DFT results

- bare, unpassivated NiSi(010) (space group No. 62, Pnma setting, b shortest), N atom (bonded to 2 H and N, and to Si of the surface) of intact adsorbed N2H4, coverage 0.89 per nm²: r2SCAN+rVV10 (remark: the thin slab distorts; the surface is metastable, as it has a lower form; at best metastable, as a reacted form is lower) N-H bond length (min) 1.02 Å, maximum bond distance r_max(N–H) 1.03 Å, bond distance R(N–N) 1.46 Å, d(N–Si_surf) 1.94 Å, vertical distance above the highest heavy atom of the adsorbate-free surface 1.8 Å
- AlN(0001) with 75% NH2 and 25% NH3 on the top-layer Al sites, surface N atom (bonded to 3 H; 2.8 Å above the adsorbate-free surface's top heavy atom) beside reacted HF (split into F (on Al) and H (on N)), coverage 1.00 per nm²: r2SCAN+rVV10 (remark: the slab has an unscreened polarization field; other products may be lower) N-H bond length (min) 1.01 Å, maximum bond distance r_max(N–H) 1.02 Å
- β-Si3N4(0001) with 6.0 NH2 and 6.0 NH per nm², surface N atom (bonded to 3 H and Si; donating an H bond to N, donating an H bond to O, donating an H bond to S; level with the adsorbate-free surface's top heavy atom) beside reacted MeSO3H (split into CH3O3S (with no bond to the surface) and H (on N)), coverage 0.67 per nm²: r2SCAN+rVV10 (remark: other products may be lower) N-H bond length (min) 1.02 Å, maximum bond distance r_max(N–H) 1.05 Å, N–Si bond length 1.83 Å, H···N hydrogen-bond length (as donor) 1.80 Å, H···S hydrogen-bond length (as donor) 2.55 Å, H···O hydrogen-bond length (as donor) 1.68 Å
- hydroxylated monoclinic HfO2(-111), with 2.3 terminal OH and 2.3 bridging OH per nm², N atom (bonded to 2 H and C, and to Hf of the surface; donating an H bond to O) of intact adsorbed BuNH2, coverage 0.76 per nm²: r2SCAN+rVV10 N-H bond length (min) 1.02 Å, maximum bond distance r_max(N–H) 1.03 Å, N–C bond length 1.48 Å, d(N–Hf_surf) 2.36 Å, H···O hydrogen-bond length (as donor) 1.94 Å, vertical distance above the highest heavy atom of the adsorbate-free surface 0.5 Å
- amorphous SiO2 with a surface OH density of 4.1 nm⁻², N atom (in a molecule with no bond to the surface; bonded to 2 H and N; accepting 2 H bonds from O; one of 2 alike) of intact adsorbed N2H4, coverage 0.69 per nm²: r2SCAN+rVV10 (remark: one small patch, and a learned potential made the glass; the surface is metastable, as it has a lower form) N-H bond length (min) 1.01 Å, maximum bond distance r_max(N–H) 1.02 Å, bond distance R(N–N) 1.43 Å, shortest d(H···A) of the accepted O–H···A hydrogen bonds 1.76 Å, vertical distance above the highest heavy atom of the adsorbate-free surface 0.5 Å
- CoSi2(111) (bare, Si-Co-Si termination), N atom (bonded to 2 H and C, and to Si of the surface) of intact adsorbed tBuNH2, coverage 0.91 per nm²: r2SCAN+rVV10 N-H bond length (min) 1.02 Å, maximum bond distance r_max(N–H) 1.03 Å, N–C bond length 1.52 Å, d(N–Si_surf) 1.97 Å, vertical distance above the highest heavy atom of the adsorbate-free surface 1.8 Å
- Si(100)-(2×1) slab with one NH2 at the same end of every dimer in a row and one H at the opposite end, surface N atom (bonded to 2 H and Si, and to Mg of the adsorbate; level with the adsorbate-free surface's top heavy atom; one of 2 alike) beside intact adsorbed MgCp2, coverage 0.85 per nm²: r2SCAN+rVV10 (remark: partly dissociated, with a bond stretched by over 18%) N-H bond length (min) 1.02 Å, maximum bond distance r_max(N–H) 1.03 Å, N–Si bond length 1.79 Å, nitrogen–magnesium bond distance to the adsorbate 2.26 Å